1. trigonal Al₂RbKGe₂O₈ in P3: PBE (remark: doubtful: the cell and its end members may not have kept one structure) alloy formation enthalpy from the P63 parent compounds RbAlGeO₄ and KAlGeO₄ 1.078 meV/atom